{"formula": "TaMoSSe3", "sg": "P3m1", "xc": "rVV10", "density of states within about 0.4 eV of the Fermi level [states/eV per atom]": 0.376}
{"formula": "HfZr2Ti5N8", "sg": "R3m", "case": "C substituting for N (site 3 of 8), 12.5% C", "xc": "SCAN+rVV10", "density of states within about 0.4 eV of the Fermi level [states/eV per atom]": 0.363}